Calculated properties

[RPBE] Mn diffusion along the (10-11)[1-210] symmetric tilt grain boundary in hcp Ru (remark: the same calculation in r2SCAN missed its lab check): activation energy including any defect formation (along [1-210]) = 3.71 eV, activation energy including any defect formation (along [10-1-2]) = 4.22 eV, activation energy in the easiest direction minus the bulk's = -0.92 eV, activation energy in the easiest direction minus the bulk's, plus the segregation energy = -1.17 eV